formula; symmetry; system; method; remark; result
Mo4Mn5CrCo2; C2/m; -; PET-OMat-S (machine-learned potential); -; bulk elastic modulus 247 GPa
Mn2Rh3Sb; P-3m1; (0001)-plane biaxial strain: -3%; DFT-PBEsol; -; total magnetic moment per atom 1.52 μB/atom
Bi2Si2O7; C2/m; (001)-plane biaxial strain: +0.5%; DD-r²SCANH; -; theoretical smallest direct gap 4.314 eV
trirutile Li2TiF6; -; (100)-plane biaxial strain: +0.8%; DFT (r2SCAN); -; theoretical smallest direct gap 5.047 eV
FePd6Ni2; Fmmm; (001)-plane biaxial strain: -1.2%; PBEsol+DMFT; -; "largest lasting magnetic moment of any d shell in the paramagnetic regime 2.974 Bohr magnetons; instantaneous d-shell moment (maximum over sites) 3.093 Bohr magnetons"
AuCu3-type UPb3; -; -; DFT-PBEsol; not the ground state; bulk elastic modulus 64 GPa
LiLa2RuO6; C2/m; (001)-plane biaxial strain: -2.4%; hybrid DFT (HSE06); -; theoretical energy band gap 2.18 eV
Ta2Ru4NiPt; P4/mmm; -; DFT-PBEsol; -; electronic density of states near the Fermi level (within about 0.2 eV) 0.841 states/eV per atom